DFT results

MACE-MPA-0 (machine-learned potential) predicts that MnSnTe₃ (R3, no. 146) (remark: doubtful: it relaxed to a cell whose proportions differ from the given one's by over 8%) has a bulk modulus of 23 GPa. Experimentally, TaC (Fm-3m) has a bulk modulus of 330 GPa (298 K, isothermal). PBE gives B1 TaC a bulk modulus of 330 GPa. SevenNet-l3i5 (machine-learned potential) gives Ag₂Ta₈O₂₁ (C2/m, no. 12) a bulk modulus of 227 GPa. Stillinger-Weber (force field) predicts that HgCd₂SeTe₂ (Imm2, no. 44) has a bulk modulus of 46 GPa. PET-OMat-S (machine-learned potential) predicts that GeSi₃C₃Sn (P3m1, no. 156) has a bulk modulus of 130 GPa. r²SCAN gives AuZnGa (F4̄3m, no. 216) a bulk modulus of 97 GPa. In experiments on Rb (Im-3m), the bulk modulus is 2.5 GPa (bcc). PBEsol predicts that bcc Rb has a bulk modulus of 3 GPa. PBEsol gives LuScTa2O8 (P2) a bulk modulus of 163 GPa.